Computed values

Q: What does HISS give for self-trapped holes (a peroxide at charge +2) in amorphous InGaZnO4 (cooled at 3 K/ps) (on atoms within a few Å of an O site at the top of the valence band, originally bonded to Ga at 1.86 Å, Zn at 2.01 Å, Ga at 2.08 Å, Zn at 2.16 Å) (remark: a learned potential made the glass; not checked against measurements, and a related check on crystals missed; a single hole may be bound too weakly; one site in one model; includes a lasting rearrangement of the glass)?
A: The effective correlation energy U is -0.87 eV.

Task: estimate the DFT-r2SCAN result for interstitial O near the interface of amorphous Al2O3 on bixbyite In2O3(001) (2.7 Å into the amorphous Al2O3 from interface 2, bonded to 1 Al + 1 In + 1 O at charge +2, bonded to 3 Al at charge -2) (remark: one site in one model; the defect moves or rebonds away from this site; its depth differs with its charge; the same calculation in HSE06 missed its lab check).
Answer: effective correlation energy U (charge 0) 1.36 eV

Task: estimate the TASK result for a near-interface oxygen interstitial in SiO2/4H-SiC(11-20) (1.0 Å deep in the amorphous SiO2 measured from interface #2, number of Si bonds 2 for charge +2 e and 2 for charge -2 e) (remark: one site in one model; includes a wider rearrangement of the stack; its rebonding leaves an atom further out short of a bond; the defect moves or rebonds away from this site; its depth differs with its charge; the same calculation in HSE06 missed its lab check).
Answer: effective correlation energy U (charge 0) -0.31 eV

Q: What does DFT-r2SCAN give for V_Al near the Al0.25Ga0.75N/GaN(0001) interface, with the Al0.25Ga0.75N pseudomorphic (3.5 Å into Al0.25Ga0.75N from interface 2, N-face GaN (000-1) / Al0.25Ga0.75N, 4-fold N coordination) (remark: one site in one model; the defect moves or rebonds away from this site; the same calculation in HSE06 missed its lab check)?
A: The effective correlation energy U (charge +3) is 0.80 eV.

Task: estimate the TASK result for interstitial H near the interface of Si3N4 on Si(111) (0.9 Å into the amorphous Si3N4 from interface 1, bonded to 1 N at charge +1, bonded to 1 N at charge -1) (remark: one site in one model; the H stays a proton, with its electrons on the stack's own atoms; the same calculation in HSE06 missed its lab check).
Answer: effective correlation energy U (charge 0) -0.83 eV

Task: estimate the HISS result for Ga_Si near the SiO2/Al0.25Ga0.75N polar-face interfaces (depth 5.8 Å in a-SiO2 from interface 2 with the N face (000-1) of Al0.25Ga0.75N, site with 4 O neighbours) (remark: one site in one model; includes a wider rearrangement of the stack; involves a charge at which the stack's own anions bond to each other; not converged with the cell's size; the same calculation in HSE06 missed its lab check).
Answer: effective correlation energy U (charge +1) 0.29 eV

Q: What does DFT-r2SCAN give for O interstitial near the amorphous HfO2/amorphous InGaZn4O7 interface (d = 0.1 Å from interface 2 into a-HfO2, bonding: 1 O (q = +2), 2 Hf + 1 In (q = -2)) (remark: one site in one model; the defect moves or rebonds away from this site; not converged with the cell's size; its depth differs with its charge; the same calculation in HSE06 missed its lab check)?
A: The effective correlation energy U (charge -1) is -1.09 eV.

Q: What does TASK give for a regular O atom (as a self-trapping site) near the interface of amorphous HfO2 on amorphous SiO2 (1.1 Å deep in the a-HfO2 layer measured from interface 1, bonded to 2 Hf) (remark: one site in one model; the same calculation in HSE06 missed its lab check)?
A: The effective correlation energy U (charge +1) is -0.17 eV.